Relaxed structures from a DFT study of C on Al's site at the threading mixed (a+c) dislocation in AlN (P63mc)

They can include metastable forms and reference structures, such as a clean host or a free molecule. Learned potentials proposed many of the starting structures, and made any amorphous part.

The defect in the dipole's cell (Al335CN336, charge +1), relaxed in r2SCAN:
672
Lattice="18.421 -18.8895 1.8583 18.7425 18.8895 -2.6399 0 0 9.9566" pbc="T T T"
N 13.556 11.758 -1.682
N 16.706 11.742 -1.45
N 22.888 11.659 -1.548
Al 27.481 7.244 -1.416
N 19.828 11.697 -1.421
N 15.304 14.516 -1.356
Al 25.933 9.861 -1.276
N 21.55 14.377 -1.276
N 18.469 14.418 -1.24
Al 26.066 4.582 -1.055
Al 24.432 7.211 -1.088
Al 13.503 9.908 -1.127
Al 15.116 7.188 -0.994
Al 22.873 9.873 -1.003
Al 24.457 12.524 -1.023
N 20.39 17.097 -0.955
Al 23.038 4.517 -0.853
Al 18.263 7.205 -0.885
Al 21.368 7.199 -0.916
Al 16.659 9.907 -0.93
Al 19.789 9.89 -0.889
Al 15.136 12.638 -0.905
N 17.31 17.164 -0.915
Al 27.898 2.03 -0.78
Al 16.839 4.506 -0.801
Al 19.962 4.512 -0.777
Al 18.305 12.593 -0.781
Al 21.405 12.569 -0.819
Al 24.853 1.847 -0.691
Al 34.537 1.047 -0.584
Al 31.385 1.28 -0.64
Al 18.686 1.813 -0.589
Al 21.774 1.814 -0.619
Al 17.013 15.341 -0.557
Al 20.077 15.283 -0.561
Al 29.566 -0.493 -0.497
Al 26.659 -0.814 -0.424
N 31.875 4.688 -0.304
Al 18.928 18.018 -0.238
Al 28.659 -3.498 -0.146
Al 9.441 0.45 -0.068
Al 33.412 3.722 -0.07
N 7.1 4.416 -0.009
Al 6.554 0.778 0.062
Al 3.502 0.869 0.078
Al 13.177 -3.682 0.229
N 28.967 4.667 0.317
N 8.84 7.104 0.305
Al 5.436 3.54 0.397
Al 30.32 -6.25 0.527
N 10.377 4.27 0.481
N 27.429 7.263 0.463
N 10.412 9.921 0.466
N 8.71 -4.664 0.627
Al 8.624 3.432 0.607
N 25.89 9.889 0.609
Al 11.764 -6.369 0.703
Al 30.539 3.941 0.729
Al 7.198 6.209 0.704
N 11.968 7.116 0.659
N 7.166 -7.271 0.786
N 26.051 4.564 0.825
N 24.41 7.215 0.799
N 13.521 9.945 0.786
Al 29.007 6.425 0.88
N 15.128 7.189 0.918
N 22.845 9.892 0.888
N 24.403 12.565 0.865
Al 10.253 -9.014 0.971
Al 10.267 -3.873 0.991
N 13.68 4.408 0.964
N 23.047 4.507 1.039
Al 10.363 6.121 1.046
N 18.27 7.204 1.018
N 21.364 7.2 0.98
Al 27.465 9.019 1.035
N 16.664 9.917 0.974
N 19.776 9.904 1.01
N 15.153 12.668 0.997
N 32.712 -1.483 1.065
N 27.959 1.964 1.106
N 16.858 4.491 1.106
N 19.978 4.502 1.123
N 18.282 12.621 1.12
N 21.366 12.599 1.077
Al 8.739 -6.411 1.197
N 5.812 -4.573 1.165
N 24.885 1.821 1.208
Al 11.934 8.964 1.207
Al 32.532 -3.274 1.321
N 34.53 1.063 1.321
N 31.456 1.379 1.262
N 12.503 1.609 1.328
N 15.61 1.759 1.309
N 18.708 1.797 1.314
N 21.799 1.798 1.282
Al 25.977 6.351 1.3
N 20.008 15.319 1.34
N 16.912 15.355 1.339
N 29.583 -0.51 1.367
Al 27.614 3.751 1.379
Al 13.557 6.25 1.422
Al 24.405 8.988 1.366
Al 13.51 11.779 1.38
N 7.79 -1.968 1.5
N 20.53 -0.911 1.515
N 23.616 -0.904 1.486
N 26.685 -0.844 1.465
Al 12.163 3.434 1.542
Al 22.928 6.303 1.537
Al 15.079 9.011 1.471
Al 22.907 11.653 1.541
N 4.722 -1.836 1.612
N 11.32 -1.332 1.631
N 14.354 -0.998 1.629
N 17.442 -0.922 1.559
Al 24.616 3.629 1.628
Al 16.718 6.306 1.598
Al 19.842 6.304 1.63
Al 18.226 9.002 1.587
Al 21.332 8.986 1.553
Al 16.698 11.709 1.609
N 22.328 -14.385 1.721
N 19.214 -14.332 1.741
Al 7.377 -3.749 1.726
N 19.245 -3.616 1.741
N 22.348 -3.62 1.71
N 25.493 -3.594 1.748
Al 34.348 -0.733 1.739
Al 15.325 3.576 1.715
Al 21.553 3.605 1.74
Al 19.829 11.682 1.658
N 18.853 18.051 1.658
N 28.771 -3.513 1.833
N 9.413 0.483 1.794
Al 18.456 3.607 1.768
N 33.389 3.796 1.799
Al 15.301 14.42 1.776
Al 21.539 14.354 1.811
N 16.154 -14.268 1.902
N 20.936 -11.683 1.876
N 24.084 -11.734 1.932
N 22.553 -9.019 1.928
N 20.941 -6.318 1.863
N 24.071 -6.323 1.891
N 16.174 -3.636 1.856
Al 31.311 -0.456 1.854
Al 23.384 0.913 1.915
Al 26.493 0.99 1.853
Al 29.603 1.45 1.936
Al 18.45 14.382 1.855
Al 18.856 -17.972 1.975
N 17.837 -11.642 1.977
N 19.432 -8.991 1.955
N 25.7 -9.027 2.047
N 17.843 -6.308 1.954
Al 4.39 -3.644 1.985
N 6.561 0.818 1.951
Al 14.13 0.83 2.006
N 3.516 0.897 1.976
Al 17.202 0.893 1.982
Al 20.29 0.902 1.959
N 16.343 -8.977 2.128
N 27.227 -6.274 2.055
N 13.15 -3.759 2.095
Al 28.321 -1.656 2.112
Al 33.046 2.023 2.075
Al 20.368 17.07 2.124
Al 20.739 -15.29 2.229
N 14.77 -11.602 2.248
N 14.777 -6.34 2.179
Al 19.022 -1.804 2.195
Al 22.109 -1.802 2.159
Al 25.206 -1.765 2.154
Al 11.174 0.52 2.177
Al 17.304 17.114 2.175
Al 17.675 -15.238 2.318
Al 15.95 -1.826 2.275
Al 9.488 -1.494 2.336
Al 6.344 -1.018 2.285
N 5.458 3.575 2.304
Al 22.478 -12.613 2.429
N 13.266 -8.969 2.445
N 30.411 -6.125 2.433
Al 17.741 -4.505 2.444
Al 20.817 -4.506 2.36
Al 23.941 -4.496 2.365
Al 27.142 -4.415 2.446
Al 12.902 -1.969 2.391
Al 3.249 -0.923 2.35
Al 19.379 -12.572 2.459
Al 20.986 -9.897 2.509
Al 19.406 -7.196 2.517
Al 22.509 -7.208 2.48
N 8.641 3.439 2.499
N 30.41 3.71 2.49
Al 16.321 -12.526 2.649
Al 17.902 -9.873 2.618
Al 24.107 -9.927 2.551
Al 25.648 -7.192 2.579
N 11.711 -6.339 2.582
Al 14.718 -4.55 2.647
N 7.229 6.23 2.614
N 11.725 -11.59 2.664
Al 16.345 -7.198 2.687
Al 8.196 1.593 2.655
Al 5.117 1.745 2.667
Al 2.042 1.808 2.681
Al 27.243 -9.946 2.753
N 10.138 -3.656 2.762
Al 31.957 4.616 2.817
N 28.955 6.373 2.76
Al 14.84 -9.846 2.878
N 10.202 -8.99 2.852
Al 28.791 -7.116 2.855
N 27.42 8.99 2.918
Al 13.298 -12.465 3.038
Al 13.294 -7.202 3.005
Al 30.41 -4.294 3.028
N 10.419 6.126 2.968
N 8.682 -6.357 3.076
Al 11.7 -4.549 3.096
N 32.22 -3.425 3.087
Al 7.105 4.378 3.054
N 11.97 8.961 3.122
N 27.525 3.671 3.247
N 25.928 6.316 3.187
Al 11.786 -9.843 3.261
N 13.583 6.242 3.332
N 24.367 8.971 3.255
N 13.516 11.802 3.312
Al 10.259 -7.242 3.445
N 12.141 3.448 3.433
Al 29.077 4.632 3.435
N 22.888 6.281 3.431
Al 8.811 7.093 3.365
N 15.091 9.019 3.381
N 21.311 8.983 3.449
N 22.886 11.661 3.43
N 24.554 3.592 3.519
N 16.711 6.298 3.503
N 19.817 6.291 3.53
N 18.221 9.006 3.489
Al 10.382 9.923 3.521
N 16.704 11.73 3.516
N 7.273 -3.662 3.592
N 34.236 -0.763 3.61
N 15.301 3.559 3.621
N 21.506 3.576 3.639
Al 10.417 4.293 3.564
Al 27.48 7.246 3.562
N 19.823 11.699 3.557
Al 8.83 -4.621 3.745
N 31.318 -0.547 3.709
N 18.42 3.585 3.672
Al 11.946 7.12 3.718
Al 25.932 9.862 3.703
N 21.539 14.38 3.706
N 15.258 14.471 3.659
N 23.333 0.877 3.816
N 26.442 0.953 3.754
N 29.563 1.333 3.825
Al 13.491 9.932 3.831
N 18.438 14.418 3.757
N 18.863 -17.944 3.878
Al 7.214 -7.252 3.884
N 4.314 -3.598 3.877
N 14.101 0.797 3.901
N 17.164 0.862 3.881
N 20.244 0.87 3.86
Al 26.065 4.582 3.923
Al 24.431 7.212 3.89
N 28.258 -1.696 4.007
N 33.028 2.05 3.956
Al 13.656 4.447 4.024
Al 15.112 7.194 3.981
Al 16.659 9.905 4.045
Al 22.872 9.874 3.975
Al 24.455 12.525 3.956
N 20.377 17.096 4.024
N 20.753 -15.266 4.131
N 18.977 -1.838 4.093
N 22.064 -1.835 4.059
N 25.161 -1.804 4.052
Al 32.648 -1.667 4.106
N 11.152 0.551 4.053
Al 23.037 4.518 4.124
Al 18.263 7.205 4.092
Al 21.367 7.199 4.062
Al 19.787 9.891 4.088
Al 15.141 12.626 4.072
N 17.291 17.137 4.069
N 17.675 -15.213 4.214
N 15.906 -1.865 4.171
N 9.427 -1.384 4.238
N 6.279 -0.963 4.187
N 3.181 -0.878 4.25
Al 27.897 2.03 4.205
Al 16.837 4.508 4.176
Al 19.961 4.512 4.201
Al 18.295 12.591 4.196
Al 21.401 12.57 4.159
N 22.49 -12.591 4.332
Al 5.827 -4.596 4.264
N 17.695 -4.535 4.337
N 20.779 -4.531 4.258
N 23.905 -4.525 4.265
N 27.09 -4.459 4.345
N 12.879 -2.024 4.27
Al 24.851 1.849 4.283
N 19.375 -12.555 4.355
N 20.979 -9.892 4.409
N 19.379 -7.208 4.412
N 22.497 -7.22 4.383
Al 34.501 1 4.395
Al 31.418 1.229 4.385
Al 12.504 1.672 4.399
Al 15.593 1.787 4.383
Al 18.685 1.814 4.389
Al 21.773 1.814 4.359
Al 16.906 15.318 4.4
Al 20.052 15.283 4.417
N 16.302 -12.505 4.535
N 17.879 -9.868 4.51
N 24.12 -9.922 4.458
N 25.661 -7.206 4.492
N 14.654 -4.586 4.531
Al 26.653 -0.805 4.546
Al 29.558 -0.499 4.459
N 8.141 1.657 4.546
Al 17.399 -17.012 4.618
N 16.3 -7.214 4.576
Al 7.738 -2.043 4.6
Al 17.424 -0.898 4.636
Al 20.505 -0.893 4.592
Al 23.586 -0.883 4.568
N 1.986 1.846 4.579
N 5.07 1.791 4.566
N 27.281 -9.946 4.669
Al 4.694 -1.868 4.691
Al 11.291 -1.213 4.727
Al 14.341 -0.956 4.706
N 31.873 4.686 4.681
Al 18.9 18.008 4.738
Al 19.255 -14.36 4.827
Al 22.352 -14.412 4.795
N 14.799 -9.857 4.764
N 28.851 -7.113 4.786
Al 19.228 -3.598 4.82
Al 22.318 -3.602 4.782
Al 25.439 -3.571 4.813
N 13.248 -12.497 4.917
N 13.236 -7.231 4.889
Al 20.931 -6.303 4.94
N 30.354 -4.277 4.927
Al 16.172 -3.609 4.942
Al 9.441 0.45 4.91
Al 33.412 3.715 4.907
Al 16.217 -14.296 4.997
Al 20.951 -11.693 4.955
Al 24.079 -11.744 5.001
Al 19.442 -8.985 5.037
Al 22.545 -9.014 5.002
Al 17.848 -6.294 5.037
Al 24.044 -6.302 4.964
N 11.613 -4.63 4.965
Al 28.549 -3.425 5.025
Al 6.553 0.778 5.04
N 7.1 4.418 4.969
Al 17.873 -11.651 5.064
N 11.738 -9.87 5.142
Al 25.675 -9.021 5.116
Al 27.181 -6.226 5.127
Al 3.499 0.869 5.057
Al 16.37 -8.973 5.217
Al 13.176 -3.682 5.207
Al 14.823 -11.621 5.342
N 10.199 -7.273 5.324
Al 14.798 -6.318 5.274
N 28.961 4.67 5.297
N 8.843 7.109 5.282
Al 5.435 3.54 5.375
N 27.429 7.265 5.442
N 10.423 9.952 5.438
Al 13.309 -8.977 5.539
Al 30.343 -6.081 5.533
N 10.375 4.272 5.459
N 8.709 -4.663 5.606
Al 8.623 3.432 5.585
N 11.966 7.12 5.637
N 25.89 9.89 5.587
Al 11.763 -6.368 5.681
Al 30.53 3.937 5.704
Al 7.199 6.211 5.681
Al 11.783 -11.614 5.763
N 7.164 -7.27 5.764
N 26.049 4.565 5.804
N 24.409 7.216 5.777
N 13.525 9.931 5.751
N 24.403 12.565 5.843
Al 10.252 -9.013 5.949
N 13.679 4.408 5.942
Al 29.006 6.426 5.86
N 15.128 7.183 5.894
N 22.846 9.892 5.866
Al 10.266 -3.872 5.97
Al 31.988 -3.601 6.004
N 32.588 -1.747 6.029
N 23.043 4.51 6.017
Al 10.363 6.122 6.024
N 18.272 7.2 5.996
N 21.364 7.201 5.958
Al 27.465 9.02 6.013
N 16.672 9.906 5.954
N 19.777 9.904 5.988
N 15.198 12.615 5.983
N 5.808 -4.572 6.144
N 27.949 1.963 6.087
N 16.857 4.489 6.084
N 19.977 4.501 6.101
N 18.286 12.617 6.099
N 21.367 12.599 6.055
Al 8.738 -6.411 6.176
N 24.87 1.834 6.183
Al 11.934 8.967 6.184
N 29.537 -0.529 6.33
N 34.502 1.005 6.289
N 31.465 1.301 6.275
N 12.502 1.608 6.306
N 15.608 1.759 6.287
N 18.705 1.796 6.292
N 21.793 1.8 6.26
Al 25.977 6.352 6.278
Al 24.405 8.988 6.344
N 19.99 15.32 6.318
N 16.842 15.356 6.309
N 26.63 -0.797 6.436
Al 27.614 3.75 6.36
Al 13.556 6.25 6.399
Al 15.089 8.997 6.449
Al 13.601 11.711 6.381
N 17.335 -16.99 6.511
N 7.787 -1.968 6.478
N 17.438 -0.922 6.537
N 20.52 -0.91 6.493
N 23.593 -0.9 6.465
Al 12.163 3.434 6.52
Al 22.927 6.305 6.515
Al 21.333 8.987 6.531
Al 22.908 11.654 6.519
N 4.717 -1.836 6.591
N 11.319 -1.333 6.61
N 14.352 -0.998 6.608
Al 34.239 -0.833 6.629
Al 24.611 3.636 6.606
Al 16.719 6.302 6.576
Al 19.843 6.303 6.609
Al 18.231 8.996 6.566
Al 16.725 11.692 6.599
Al 19.834 11.683 6.637
N 18.857 18.051 6.636
N 22.326 -14.386 6.699
N 19.21 -14.335 6.721
Al 7.374 -3.748 6.705
N 19.235 -3.616 6.719
N 22.318 -3.622 6.686
N 25.397 -3.601 6.714
Al 15.324 3.576 6.693
Al 18.455 3.606 6.747
Al 21.552 3.606 6.719
Al 15.229 14.394 6.677
N 20.935 -6.32 6.842
N 16.17 -3.636 6.835
N 28.368 -3.368 6.8
Al 31.286 -0.586 6.781
N 9.412 0.482 6.772
Al 26.469 1.011 6.833
N 33.393 3.77 6.776
Al 18.42 14.386 6.81
Al 21.53 14.355 6.785
N 16.153 -14.267 6.882
N 20.935 -11.685 6.854
N 24.083 -11.735 6.91
N 19.43 -8.992 6.934
N 22.55 -9.023 6.906
N 17.841 -6.309 6.932
N 24.057 -6.327 6.87
N 6.559 0.818 6.929
Al 20.286 0.902 6.938
Al 23.376 0.915 6.893
Al 29.591 1.375 6.884
Al 18.849 -17.975 6.958
N 17.836 -11.643 6.956
N 25.697 -9.027 7.026
N 27.211 -6.26 7.04
Al 4.382 -3.644 6.964
Al 14.129 0.83 6.984
N 3.512 0.895 6.954
Al 17.2 0.893 6.961
Al 33.046 1.986 7.044
N 16.342 -8.978 7.107
N 13.148 -3.759 7.074
Al 22.096 -1.803 7.137
Al 25.182 -1.767 7.119
Al 28.231 -1.616 7.12
Al 17.306 17.12 7.132
Al 20.368 17.07 7.098
Al 20.737 -15.292 7.208
N 14.77 -11.603 7.226
N 14.776 -6.341 7.158
Al 19.016 -1.805 7.173
Al 11.173 0.519 7.156
Al 17.668 -15.246 7.297
Al 20.801 -4.508 7.339
Al 23.896 -4.5 7.346
Al 15.948 -1.826 7.254
Al 9.486 -1.493 7.314
Al 6.34 -1.018 7.263
Al 3.239 -0.924 7.327
N 5.456 3.573 7.282
Al 19.377 -12.574 7.438
Al 22.477 -12.614 7.407
N 13.266 -8.969 7.423
Al 17.736 -4.506 7.423
Al 27.038 -4.388 7.44
Al 12.9 -1.969 7.369
Al 20.983 -9.9 7.488
Al 24.105 -9.929 7.529
Al 19.403 -7.199 7.495
Al 22.501 -7.214 7.458
N 8.64 3.437 7.476
N 30.422 3.707 7.465
Al 16.32 -12.528 7.628
N 11.724 -11.59 7.642
Al 17.901 -9.874 7.597
Al 25.637 -7.193 7.553
N 11.711 -6.339 7.56
N 30.48 -6.02 7.562
Al 14.716 -4.55 7.626
Al 8.195 1.592 7.633
Al 5.114 1.744 7.645
N 7.226 6.224 7.59
Al 27.248 -9.938 7.723
Al 16.343 -7.199 7.666
N 10.137 -3.656 7.741
Al 2.035 1.804 7.658
N 28.958 6.371 7.739
N 10.202 -8.99 7.83
N 31.853 -4.031 7.841
Al 31.966 4.61 7.785
N 8.851 8.924 7.78
Al 14.84 -9.846 7.856
Al 28.758 -7.095 7.862
N 10.419 6.122 7.946
N 27.421 8.988 7.896
Al 13.297 -12.466 8.016
Al 13.294 -7.202 7.984
Al 7.103 4.375 8.031
N 8.682 -6.358 8.054
Al 11.699 -4.55 8.075
N 11.974 8.953 8.101
Al 11.786 -9.843 8.24
N 27.528 3.673 8.227
N 25.929 6.316 8.165
N 24.368 8.971 8.233
C 30.837 -4.799 8.303
N 13.586 6.238 8.31
Al 8.806 7.082 8.342
Al 10.259 -7.242 8.423
N 12.142 3.447 8.412
Al 29.086 4.628 8.41
N 22.889 6.281 8.41
N 15.098 9.008 8.359
N 21.312 8.982 8.427
N 34.287 -0.708 8.534
N 24.556 3.591 8.499
Al 10.418 4.29 8.543
N 16.714 6.295 8.481
N 19.818 6.291 8.509
N 18.222 9.008 8.469
Al 10.364 9.88 8.504
N 7.272 -3.662 8.571
N 15.302 3.558 8.599
N 21.507 3.577 8.618
Al 8.828 -4.621 8.723
N 31.292 -0.562 8.658
N 26.443 0.951 8.742
N 18.421 3.584 8.65
Al 11.948 7.112 8.697
N 20.245 0.87 8.839
N 23.335 0.877 8.796
N 29.55 1.317 8.782
N 18.856 -17.954 8.857
Al 7.214 -7.252 8.862
N 4.308 -3.598 8.856
N 14.102 0.797 8.88
N 17.165 0.861 8.86
N 33.035 2.043 8.932
N 22.067 -1.836 9.039
N 25.168 -1.806 9.029
N 28.274 -1.69 9.039
N 11.153 0.551 9.031
Al 13.657 4.445 9.004
N 20.75 -15.27 9.109
N 15.907 -1.865 9.15
N 18.978 -1.838 9.073
N 17.669 -15.229 9.189
Al 5.824 -4.595 9.241
N 20.78 -4.531 9.24
N 12.88 -2.024 9.248
N 9.427 -1.384 9.216
Al 32.749 -1.321 9.218
N 6.279 -0.963 9.165
N 3.181 -0.878 9.228
N 19.373 -12.56 9.334
N 22.488 -12.594 9.31
N 17.695 -4.535 9.316
N 23.907 -4.524 9.257
N 20.977 -9.895 9.388
N 24.116 -9.926 9.436
N 19.378 -7.209 9.391
N 22.494 -7.222 9.362
N 27.083 -4.465 9.373
Al 12.504 1.671 9.377
Al 15.593 1.787 9.362
N 16.301 -12.513 9.514
N 17.878 -9.871 9.489
N 25.65 -7.215 9.466
N 14.654 -4.587 9.51
N 30.304 -4.568 9.536
Al 23.592 -0.884 9.542
N 8.142 1.657 9.524
N 5.071 1.791 9.544
Al 17.377 -17.038 9.578
N 16.3 -7.215 9.555
Al 7.738 -2.043 9.578
Al 17.425 -0.898 9.615
Al 20.507 -0.894 9.571
N 1.991 1.847 9.556
N 14.8 -9.858 9.742
Al 4.693 -1.868 9.668
Al 11.291 -1.213 9.705
Al 14.341 -0.956 9.684
Al 19.25 -14.367 9.802
Al 22.35 -14.414 9.773
N 28.804 -7.188 9.753
Al 19.229 -3.598 9.799
Al 22.319 -3.601 9.764
Al 25.445 -3.568 9.799
N 13.252 -12.499 9.893
Al 20.949 -11.696 9.933
N 13.236 -7.232 9.868
Al 20.93 -6.304 9.919
Al 24.041 -6.306 9.942
N 11.615 -4.63 9.943
Al 16.172 -3.609 9.92
Al 16.215 -14.307 9.971
Al 17.872 -11.655 10.042
Al 24.077 -11.747 9.979
Al 19.441 -8.987 10.015
Al 22.544 -9.016 9.981
Al 17.848 -6.294 10.016
N 11.739 -9.872 10.121
Al 25.671 -9.029 10.093
Al 27.168 -6.252 10.109
Al 16.37 -8.974 10.196
Al 14.825 -11.623 10.32
N 10.2 -7.274 10.302
Al 14.798 -6.318 10.252
Al 13.31 -8.979 10.518
Al 11.786 -11.617 10.74
N 17.353 -16.976 11.478
